Calculated properties

Calculations on Ba3NpNb2O9 [P-3m1] with r2SCAN yield a cell volume per atom of 15 Å^3/atom.